At the DFT (LDA) level, GeN₈Si₃Zn₄ (space group P1) (remark: doubtful: it includes the strain energy of another functional's geometry) shows an energy of mixing from ZnGeN2 and ZnSiN2 in the P21/c structure of 3.639 meV/atom.